{"formula": "regular Si atom (as a self-trapping site) near the interface of HfO2/SiO2 on Si0.75Ge0.25(001) strained to Si", "case": "0.9 Å into the amorphous SiO2 from interface 3, the second interface of SiO2 with HfO2, at a site bonded to 4 O", "xc": "DFT-r2SCAN", "remark": "one site in one model; shallow levels aren't counted", "stable charge state across the Si0.75Ge0.25 band gap [e]": 0.00}